- hexagonal osmium (space group P63/mmc), unsupported (0001) film with a thickness of 0.65 nm, made, 3-atomic-layer slab, ordered O adsorption on the top side at a coverage of 7.7 × 10¹⁴ atoms/cm², conduction along [11-20] at 300 K: PBEsol + non-self-consistent spin-orbit coupling on rescaled r²SCAN geometries (remark: not checked against measurements) ballistic conductance per width (Fermi level shifted by -0.2 eV) 7.40 G₀/nm, ballistic conductance per width (Fermi level shifted by -0.1 eV) 7.13 G₀/nm, ballistic conductance per width (Fermi level shifted by +0.1 eV) 7.81 G₀/nm, ballistic conductance per width (Fermi level shifted by +0.2 eV) 7.21 G₀/nm
- cubic OsAl (space group Pm-3m), unsupported (100) film with a thickness of 3.15 nm, made, 21 atomic layers, Al-terminated on both sides, T = 300 K, transport along [010]: PBEsol + non-self-consistent spin-orbit coupling on rescaled r²SCAN geometries (remark: not checked against measurements) ballistic conductance per width (Fermi level shifted by -0.2 eV) 48.0 G₀/nm, ballistic conductance per width (Fermi level shifted by -0.1 eV) 45.2 G₀/nm, ballistic conductance per width (Fermi level shifted by +0.1 eV) 39.4 G₀/nm, ballistic conductance per width (Fermi level shifted by +0.2 eV) 36.5 G₀/nm
- tetragonal Os2Al3 (space group I4/mmm), unsupported (110) film with a thickness of 0.66 nm, made, 3-monolayer film, J ∥ [1-1-1], 300 K: RPBE on rescaled r²SCAN geometries (remark: not checked against measurements) ballistic conductance per width (Fermi level shifted by -0.2 eV) 5.26 G₀/nm, ballistic conductance per width (Fermi level shifted by -0.1 eV) 5.52 G₀/nm, ballistic conductance per width (Fermi level shifted by +0.1 eV) 4.90 G₀/nm, ballistic conductance per width (Fermi level shifted by +0.2 eV) 4.31 G₀/nm
- tetragonal niobium phosphide (space group I41md), unsupported (112) film with a thickness of 0.66 nm, made, 6 atomic layers thick, different top and bottom surfaces, ordered adsorption of F (3.4 atoms/nm²) on the Nb-terminated top only, conduction along [11-1] at 300 K: r2SCAN meta-GGA (remark: not checked against measurements; magnetic here, unlike the bulk, perhaps spuriously; functionals differ widely on its moments; another spin state competes) ballistic conductance per width 1.60 G₀/nm, ballistic conductance per cross-sectional area 0.188 ×10¹⁵ S/m², ratio to the bulk's ballistic conductance per area 5.32, ratio to the bulk's conductivity (at the same constant relaxation time) 2.37, share of the ballistic conductance in the majority spin channel 60 %, ratio to the clean film's ballistic conductance (along the same crystal direction) 1.24